Computed values

Task: estimate the optB88-vdW result for ordered W0.5Mo0.5Pt2 in P4/mmm (uniaxial strain ε = +2.4% along [001]).
Answer: electronic density of states near the Fermi level (within about 0.2 eV) 0.696 states/eV per atom and tension-positive uniaxial stress 6.652 GPa